Relaxed structures from a DFT study of the In vacancy at the In core of the 90° Shockley partial in InP (F-43m)

They can include metastable forms and reference structures, such as a clean host or a free molecule. Learned potentials proposed many of the starting structures, and made any amorphous part.

The defect in the dipole's cell (In287P288, charge +2, net moment 1 μB), relaxed in r2SCAN:
575
Lattice="20.4103 -20.5032 0.021 22.9027 20.5032 -0.0398 0 0 16.707" pbc="T T T"
P 11.419 -10.693 0.022
P 21.133 -7.266 0.001
P 28.305 -7.245 0.004
In 23.542 -6.402 -0.001
In 30.705 -6.408 0.025
In 9.013 -6.33 0.013
P 37.719 -3.915 -0.002
P 30.785 -3.845 0.01
P 8.998 -3.744 0.014
In 4.031 -2.976 0.001
In 11.438 -2.82 0.008
P 36.903 2.931 -0.012
In 17.225 3.837 -0.001
P 31.875 6.346 0.036
P 17.379 6.39 0.009
P 24.576 6.419 -0.009
In 34.306 7.226 -0.009
In 12.661 7.313 -0.003
In 19.781 7.256 -0.002
In 27.004 7.268 -0.004
P 12.659 9.842 0.003
P 19.831 9.813 0.003
P 27.062 9.835 -0.009
In 15.057 10.658 0.037
In 22.23 10.688 -0.01
In 29.486 10.698 0.004
P 22.207 13.251 -0.018
P 29.495 13.276 -0.016
In 17.412 14.042 -0.004
In 24.615 14.109 -0.024
In 31.855 3.767 0.108
P 15.022 13.202 0.091
In 33.194 -3.075 0.289
P 33.947 -0.605 0.901
P 36.025 -0.621 1.737
P 12.764 -3.8 2.012
P 30.021 -0.488 2.003
P 15.566 -0.399 1.971
P 22.854 -0.427 2.036
In 18.037 0.435 2.026
In 25.316 0.445 1.984
In 40.931 0.447 2.014
In 6.798 3.92 2.035
In 9.066 7.327 2.041
In 23.271 17.517 2.037
P 22.954 20.071 1.994
P 17.673 -17.51 2.078
In 20.088 -16.654 2.076
P 19.939 -14.099 2.086
P 27.101 -14.045 2.069
In 15.039 -13.283 2.094
In 22.345 -13.246 2.081
P 15.039 -10.701 2.088
P 22.296 -10.688 2.086
P 29.453 -10.642 2.085
In 31.86 -9.858 2.098
In 10.211 -9.799 2.112
In 17.464 -9.832 2.092
In 24.694 -9.825 2.083
P 17.507 -7.258 2.09
P 24.719 -7.266 2.086
P 31.851 -7.326 2.098
P 10.236 -7.21 2.103
In 12.679 -6.374 2.058
In 19.935 -6.409 2.088
In 27.115 -6.408 2.086
P 27.212 -3.85 2.076
P 5.297 -3.799 2.099
P 20.063 -3.843 2.082
In 36.53 -3.133 2.1
In 15.229 -2.954 2.066
In 22.493 -2.976 2.073
In 29.612 -3.03 2.092
In 7.723 -2.9 2.104
P 7.49 -0.332 2.097
In 4.965 0.446 2.06
P 4.452 2.972 2.059
P 18.418 2.972 2.07
P 25.661 2.989 2.056
P 11.34 3.133 2.113
In 35.556 3.703 2.075
In 20.834 3.847 2.068
In 28.129 3.816 2.068
In 13.748 3.928 2.114
P 35.514 6.3 2.066
P 20.973 6.403 2.082
P 28.222 6.384 2.077
P 13.819 6.464 2.097
In 30.662 7.22 2.127
In 16.225 7.267 2.098
In 23.381 7.279 2.079
P 16.246 9.812 2.118
P 23.437 9.84 2.079
P 30.699 9.804 2.092
In 18.64 10.668 2.092
In 25.851 10.701 2.076
P 18.605 13.222 2.091
P 25.843 13.268 2.066
In 20.994 14.093 2.071
In 28.262 14.134 2.07
P 20.879 16.652 2.051
In 34.236 -6.518 2.226
P 33.03 2.879 2.247
In 11.459 0.621 2.252
P 34.176 -3.982 2.414
In 32.337 0.414 2.64
P 39.633 -0.428 4.038
In 28.786 0.427 4.037
In 37.134 0.427 3.985
P 3.672 -0.432 4.104
P 26.383 -0.431 4.128
In 1.235 0.432 4.116
In 21.667 0.435 4.138
P 36.88 2.967 4.142
In 24.453 3.85 4.146
In 39.327 3.831 4.122
In 24.602 14.1 4.15
P 24.485 16.659 4.132
In 19.671 17.532 4.126
P 21.272 -17.526 4.169
In 23.666 -16.662 4.168
P 16.295 -14.111 4.177
P 23.527 -14.11 4.176
In 18.717 -13.252 4.175
In 25.911 -13.237 4.175
P 11.422 -10.708 4.191
P 18.682 -10.688 4.178
P 25.86 -10.689 4.178
In 13.841 -9.814 4.18
In 21.097 -9.834 4.177
In 28.248 -9.841 4.175
P 21.131 -7.27 4.175
P 28.247 -7.304 4.178
P 13.871 -7.231 4.174
In 30.66 -6.569 4.19
In 16.307 -6.38 4.179
In 23.54 -6.406 4.174
In 9.031 -6.295 4.192
P 30.637 -4.05 4.166
P 37.731 -3.89 4.199
P 16.414 -3.802 4.181
P 23.66 -3.844 4.166
P 9.061 -3.682 4.193
In 3.989 -2.985 4.167
In 11.611 -3.023 4.155
In 18.876 -2.976 4.173
In 26.068 -2.981 4.162
P 12.409 -0.559 4.212
P 19.196 -0.424 4.152
In 14.744 0.454 4.214
P 29.327 2.944 4.18
P 14.916 3.001 4.167
P 22.02 2.981 4.152
P 7.868 3.12 4.165
In 17.309 3.862 4.174
In 10.204 4.067 4.191
P 31.869 6.336 4.239
P 17.399 6.41 4.185
P 24.586 6.412 4.16
P 10.242 6.577 4.156
In 34.308 7.208 4.16
In 12.652 7.333 4.174
In 19.799 7.264 4.173
In 27.012 7.268 4.162
P 19.833 9.817 4.176
P 27.07 9.837 4.161
P 12.648 9.864 4.178
In 15.061 10.639 4.212
In 22.231 10.686 4.167
In 29.495 10.706 4.172
P 22.198 13.244 4.159
P 29.511 13.29 4.156
In 17.414 14.058 4.184
In 8.435 0.622 4.321
In 31.836 3.758 4.33
P 15.043 13.175 4.265
In 32.925 -3.109 4.49
P 32.234 -0.622 5.127
In 10.862 0.666 5.757
P 30.149 -0.621 5.946
P 36.152 -0.495 6.128
In 40.886 0.432 6.136
In 29.575 -3.116 6.24
P 7.085 -0.448 6.237
In 25.262 0.457 6.24
P 11.412 3.111 6.2
In 28.088 3.842 6.24
In 13.792 3.931 6.231
P 35.566 6.387 6.25
P 13.831 6.466 6.247
In 25.844 10.675 6.25
P 25.813 13.236 6.239
In 20.994 14.103 6.244
In 28.227 14.087 6.237
P 20.867 16.662 6.219
In 23.259 17.525 6.216
P 22.937 20.081 6.169
P 17.641 -17.521 6.257
In 20.062 -16.667 6.262
P 19.925 -14.11 6.268
P 27.087 -14.051 6.286
In 22.332 -13.256 6.271
In 15.085 -13.243 6.272
P 15.06 -10.674 6.271
P 22.287 -10.696 6.269
P 29.447 -10.624 6.276
In 10.213 -9.814 6.279
In 17.482 -9.818 6.267
In 24.685 -9.833 6.272
In 31.857 -9.842 6.291
P 24.706 -7.276 6.267
P 31.852 -7.307 6.3
P 10.232 -7.226 6.276
P 17.517 -7.249 6.265
In 12.675 -6.38 6.288
In 19.944 -6.403 6.264
In 27.105 -6.437 6.272
P 5.223 -3.858 6.255
P 27.178 -3.883 6.263
P 12.748 -3.797 6.315
P 20.071 -3.839 6.262
In 7.63 -2.961 6.252
In 15.231 -2.963 6.304
In 22.499 -2.974 6.258
In 36.528 -3.042 6.272
P 22.822 -0.422 6.253
In 4.7 0.426 6.266
In 18.107 0.435 6.308
P 4.394 2.974 6.258
P 18.454 2.976 6.263
P 25.633 2.998 6.251
In 20.865 3.847 6.253
In 35.655 3.828 6.274
In 6.743 3.908 6.271
P 20.982 6.403 6.259
P 28.207 6.401 6.259
In 30.647 7.239 6.304
In 9.046 7.347 6.254
In 16.233 7.278 6.274
In 23.39 7.268 6.251
P 16.248 9.82 6.3
P 23.43 9.826 6.254
P 30.692 9.813 6.267
In 18.645 10.665 6.265
P 18.612 13.215 6.264
In 34.248 -6.508 6.367
P 15.649 -0.413 6.411
P 33.223 2.937 6.426
P 34.204 -3.965 6.481
In 33.859 0.463 6.809
P 10.621 -0.483 8.024
In 29.08 0.437 8.188
In 37.399 0.398 8.165
P 8.871 -3.847 8.347
P 23.673 -3.834 8.347
In 3.984 -2.993 8.349
In 11.292 -2.978 8.292
In 26.081 -2.955 8.344
P 26.574 -0.421 8.253
P 39.804 -0.445 8.275
In 1.186 0.425 8.347
In 8.208 0.407 8.341
P 36.903 2.928 8.343
P 7.955 2.972 8.307
P 29.361 2.974 8.308
P 14.934 3.132 8.344
In 39.324 3.839 8.324
In 17.344 3.9 8.348
In 24.443 3.857 8.345
In 10.271 3.971 8.288
P 24.572 6.412 8.348
P 10.25 6.499 8.317
In 34.306 7.218 8.343
In 12.65 7.303 8.331
In 19.815 7.282 8.349
P 12.652 9.835 8.343
P 27.045 9.813 8.345
In 22.236 10.692 8.342
P 29.446 13.224 8.332
P 22.195 13.251 8.335
In 17.412 14.042 8.349
In 24.6 14.099 8.327
P 24.479 16.658 8.307
In 19.672 17.5 8.319
P 21.262 -17.527 8.36
In 23.655 -16.661 8.377
P 16.298 -14.106 8.365
P 23.532 -14.104 8.365
In 18.718 -13.249 8.361
In 25.914 -13.213 8.378
P 11.419 -10.701 8.373
P 18.682 -10.685 8.358
P 25.884 -10.661 8.365
In 13.843 -9.827 8.369
In 21.096 -9.829 8.358
In 28.276 -9.795 8.371
P 21.134 -7.265 8.354
P 13.886 -7.25 8.37
P 28.304 -7.243 8.364
In 8.957 -6.411 8.361
In 16.321 -6.404 8.367
In 23.543 -6.399 8.355
In 30.706 -6.409 8.378
P 37.72 -3.914 8.352
P 16.441 -3.835 8.38
P 30.786 -3.845 8.361
In 18.891 -2.994 8.364
P 3.63 -0.443 8.404
P 19.22 -0.444 8.411
In 21.659 0.437 8.36
P 22.014 2.981 8.355
P 31.873 6.341 8.388
P 17.417 6.441 8.36
In 26.999 7.252 8.352
P 19.838 9.833 8.357
In 15.051 10.658 8.388
In 29.468 10.658 8.358
P 15.02 13.202 8.442
In 14.534 0.634 8.472
In 31.854 3.763 8.46
In 33.197 -3.076 8.641
P 33.952 -0.606 9.252
In 11.804 0.657 9.904
P 36.029 -0.623 10.091
In 25.327 0.445 10.35
P 17.665 -17.514 10.444
P 19.934 -14.102 10.449
P 27.118 -14.102 10.444
P 22.294 -10.688 10.445
P 29.456 -10.669 10.447
In 31.858 -9.866 10.446
In 17.466 -9.843 10.45
P 24.72 -7.264 10.442
P 31.85 -7.333 10.448
P 10.229 -7.224 10.445
In 19.941 -6.418 10.448
In 27.116 -6.408 10.446
In 12.651 -6.311 10.421
P 27.216 -3.85 10.43
P 5.236 -3.841 10.442
P 12.686 -3.711 10.368
In 22.501 -2.978 10.436
In 29.616 -3.031 10.445
In 15.188 -2.942 10.431
P 30.024 -0.489 10.354
P 22.872 -0.431 10.421
In 40.92 0.443 10.395
P 4.467 2.968 10.429
P 25.662 2.989 10.422
P 11.42 3.13 10.369
In 35.555 3.702 10.43
In 6.846 3.848 10.417
In 20.829 3.842 10.442
In 28.13 3.814 10.426
In 13.775 4.018 10.418
P 35.511 6.298 10.421
P 20.969 6.399 10.441
P 28.22 6.38 10.435
P 13.833 6.535 10.437
In 9.078 7.293 10.424
In 16.244 7.296 10.449
In 23.376 7.27 10.437
P 23.426 9.83 10.434
P 30.697 9.795 10.447
In 18.647 10.68 10.448
In 25.839 10.683 10.431
P 18.606 13.23 10.448
P 25.817 13.246 10.419
In 20.995 14.096 10.429
In 28.233 14.098 10.421
P 20.876 16.652 10.411
In 23.268 17.514 10.404
P 22.94 20.067 10.411
In 20.077 -16.656 10.453
In 15.037 -13.289 10.453
In 22.338 -13.246 10.453
P 15.04 -10.708 10.457
In 10.212 -9.81 10.463
In 24.692 -9.821 10.451
P 17.516 -7.273 10.454
P 20.076 -3.853 10.452
In 36.531 -3.135 10.456
In 7.654 -2.973 10.461
In 4.874 0.428 10.481
In 18.004 0.434 10.49
P 18.41 2.971 10.455
In 30.662 7.213 10.483
P 16.253 9.835 10.47
In 34.235 -6.522 10.579
P 7.357 -0.417 10.57
P 15.511 -0.39 10.593
P 33.029 2.879 10.601
P 34.177 -3.985 10.766
In 32.34 0.413 10.991
P 11.498 -0.224 12.287
In 37.124 0.425 12.343
P 39.618 -0.433 12.408
In 28.798 0.427 12.391
P 21.297 -17.525 12.535
In 23.697 -16.668 12.539
P 16.291 -14.117 12.535
P 23.54 -14.115 12.537
In 18.711 -13.256 12.534
In 25.932 -13.257 12.536
P 11.418 -10.703 12.549
P 18.682 -10.694 12.535
P 25.869 -10.705 12.533
In 28.257 -9.856 12.535
In 13.83 -9.791 12.531
In 21.095 -9.838 12.533
P 21.137 -7.278 12.531
P 28.25 -7.316 12.533
P 13.855 -7.201 12.52
In 30.663 -6.576 12.544
In 16.303 -6.386 12.53
In 23.542 -6.407 12.529
In 9.015 -6.334 12.534
P 30.639 -4.056 12.519
P 16.397 -3.816 12.527
P 23.67 -3.849 12.523
P 9.014 -3.746 12.518
In 4.002 -2.999 12.539
In 18.86 -2.991 12.529
In 26.075 -2.982 12.517
In 11.462 -2.809 12.455
P 26.4 -0.433 12.486
In 1.259 0.433 12.522
In 21.666 0.431 12.516
In 8.801 0.542 12.528
P 29.331 2.944 12.537
P 8.065 3.009 12.488
P 14.793 3.047 12.529
P 22.007 2.977 12.526
P 36.873 2.966 12.499
In 17.221 3.839 12.529
In 24.443 3.846 12.51
In 39.319 3.827 12.483
P 17.376 6.394 12.537
P 24.578 6.407 12.52
P 10.288 6.482 12.5
In 34.307 7.212 12.516
In 19.779 7.252 12.527
In 27.005 7.261 12.519
In 12.655 7.35 12.534
P 19.828 9.809 12.531
P 27.061 9.829 12.517
P 12.649 9.878 12.531
In 22.226 10.68 12.524
In 29.485 10.693 12.526
P 22.198 13.24 12.516
P 29.494 13.272 12.506
In 17.414 14.058 12.543
In 24.603 14.096 12.51
P 24.494 16.656 12.495
In 19.671 17.53 12.487
P 37.73 -3.89 12.557
P 3.705 -0.443 12.563
P 19.196 -0.441 12.561
In 14.124 0.564 12.612
In 10.417 3.945 12.614
P 31.87 6.338 12.596
In 15.064 10.641 12.57
P 15.043 13.177 12.621
In 31.838 3.759 12.685
In 32.926 -3.112 12.844
P 32.238 -0.625 13.479
P 30.155 -0.624 14.3
P 36.142 -0.498 14.484
In 40.884 0.434 14.498
P 22.933 20.075 14.541
P 17.648 -17.52 14.612
In 20.07 -16.667 14.615
P 19.926 -14.11 14.622
P 27.141 -14.099 14.615
In 22.333 -13.256 14.62
In 15.08 -13.238 14.622
P 15.055 -10.67 14.612
P 22.288 -10.697 14.622
P 29.463 -10.661 14.624
In 10.214 -9.8 14.638
In 17.479 -9.821 14.619
In 24.685 -9.833 14.616
P 17.518 -7.257 14.611
P 24.709 -7.278 14.619
P 10.232 -7.21 14.628
In 19.944 -6.413 14.615
In 27.107 -6.438 14.622
In 12.647 -6.294 14.607
P 20.074 -3.853 14.606
P 27.182 -3.886 14.616
P 5.29 -3.819 14.62
P 12.668 -3.697 14.59
In 29.578 -3.119 14.593
In 7.723 -2.958 14.614
In 15.158 -2.965 14.612
In 22.5 -2.982 14.609
In 36.524 -3.043 14.628
P 7.516 -0.39 14.575
P 15.398 -0.398 14.62
P 22.848 -0.434 14.603
In 4.984 0.439 14.598
In 17.928 0.435 14.611
In 25.279 0.457 14.593
P 11.42 2.775 14.593
P 4.502 2.969 14.592
P 18.376 2.964 14.616
P 25.639 2.998 14.605
In 6.881 3.848 14.583
In 20.807 3.835 14.609
In 28.092 3.846 14.595
In 35.651 3.831 14.629
In 13.613 3.963 14.601
P 20.961 6.393 14.615
P 28.21 6.405 14.614
P 35.562 6.39 14.605
P 13.82 6.488 14.612
In 9.103 7.301 14.594
In 16.223 7.27 14.63
In 23.374 7.265 14.607
P 23.432 9.828 14.61
P 30.695 9.823 14.623
In 18.644 10.661 14.621
In 25.848 10.687 14.606
P 18.615 13.212 14.62
P 25.838 13.255 14.596
In 20.997 14.101 14.601
In 28.258 14.115 14.597
P 20.876 16.661 14.577
In 23.27 17.523 14.578
In 31.862 -9.846 14.652
P 31.852 -7.31 14.657
In 34.247 -6.51 14.723
In 30.648 7.248 14.66
P 16.249 9.815 14.657
P 34.202 -3.968 14.838
P 33.221 2.937 14.782
In 33.853 0.463 15.166
In 29.085 0.437 16.542
In 37.391 0.4 16.516
P 26.581 -0.424 16.608
P 39.79 -0.449 16.624
P 11.394 -0.235 16.62
In 10.389 3.946 16.557
P 21.298 -17.524 16.694
In 23.697 -16.666 16.691
P 16.296 -14.102 16.712
P 23.548 -14.108 16.7
In 18.717 -13.245 16.711
In 25.929 -13.216 16.68
P 18.68 -10.682 16.71
P 25.89 -10.663 16.699
In 13.84 -9.812 16.702
In 21.095 -9.829 16.709
In 28.282 -9.797 16.703
P 13.877 -7.234 16.672
In 16.314 -6.395 16.699
P 16.422 -3.828 16.68
P 23.674 -3.838 16.699
In 18.875 -2.997 16.689
In 26.081 -2.956 16.695
P 3.751 -0.419 16.677
P 19.195 -0.446 16.654
In 1.267 0.433 16.66
In 21.64 0.435 16.669
In 8.667 0.543 16.653
In 14.201 0.559 16.662
P 8.029 3.028 16.696
P 22.005 2.979 16.688
P 29.365 2.975 16.661
P 14.788 3.052 16.686
In 39.323 3.842 16.672
In 24.438 3.862 16.689
P 10.28 6.481 16.69
P 24.517 16.673 16.663
In 19.671 17.498 16.671
